Calculated properties

We ran r2SCAN+U+rVV10 on Br3 Ti1 (P-1) and found that its net magnetisation M of the isolated layer is 1 μB per formula unit, its layer thickness d (between outermost atomic centres) is 2.98 angstrom, its interlayer spacing in the crystal is 6.18 angstrom and its shortest interlayer contact distance d_min is 3.83 angstrom.
When interstitial Sr in Bi2 Mg2 Sr1 (P-3m1) (at the chemical potential limit most favorable to the defect) is calculated with r2SCAN+rVV10 with HSE06 band edges (remark: further charges may be stable), the defect formation energy of the +2 charge state for EF at the valence band edge is 0.08 eV, the defect formation energy of the +1 charge state for EF at the valence band edge is 1.19 eV and the defect formation energy of the 0 charge state for EF at the valence band edge is 2.31 eV.
We ran r2SCAN+rVV10 with HSE06 band edges on Sb vacancy in Ga4Sb3As (P-43m) and found that its transition level ε(+/-) measured from the VBM is 0.15 eV and its transition level ε(+/-) measured down from the CBM is 0.32 eV.
We ran HSE06 on monoclinic Ca2Nb2O7(10-1) (O termination above O and Ca, from the bulk band edges) and found that its EA is 3.1 eV.